First-principles data

a-InGaZnO4 (cooling rate 270 K/ps), In atom (bonded to 4 O; to 5 O without the defect; 3.31 Å from the defect) at interstitial H (charge -1; as H on metal; nearest metals Ga at 1.7 Å, In at 2.0 Å, In at 2.7 Å, Ga at 3.1 Å and Ga at 3.1 Å)
functional: HSE06 on r2SCAN geometries
remark: such values missed their lab check, which had only other elements; a learned potential made the glass; usually not the lowest form at this charge
¹¹⁵In quadrupolar coupling constant C_Q: 311 MHz